First-principles data

When Ti3SSe3Te2 (space group P3m1, No. 156) is calculated with rev-vdW-DF2, the density of states within about 0.2 eV of the Fermi level is 0.418 states/eV per atom.

We ran AM05 on GeSi6C (space group R3m, No. 160) (+1.6% [1-100] uniaxial strain) and found that its density of states within about 0.2 eV of the Fermi level is 0.047 states/eV per atom.